Computed values

When Sc2Ti2BiSb (I4mm) is calculated with r2SCAN, the density of states within about 0.4 eV of the Fermi level is 1.054 states/eV per atom.
We ran r2SCAN on the neutral point defect V_{Cu} (site 1 of 2) in TaRhCu2 (I-4m2) (calculated in a cell of 36 atoms) and found that its density of states within about 0.4 eV of the Fermi level is 0.484 states/eV per atom.
When HfTiVSi2Ge (Pmmn) is calculated with TM, the density of states within about 0.4 eV of the Fermi level is 0.660 states/eV per atom.
We ran MS-B86bl on Mg3YCu8 (P1) and found that its density of states within about 0.4 eV of the Fermi level is 0.451 states/eV per atom.